Simulation summary

Experiment gives TiO2 (I41/amd) a band gap of 3.3 eV (anatase, 298 K, stated as direct).
Q: What does OFR2 give for anatase TiO2?
A: The calculated largest gap near E_F is 2.230 eV and the calculated E_gap (HOMO-LUMO) is 2.230 eV.